Sb3Se2 [R-3m], -2.4% biaxial strain parallel to (0001) by DFT (r2SCAN) => lowest optical phonon frequency at Γ (imaginary shown as negative) 26.49 cm⁻¹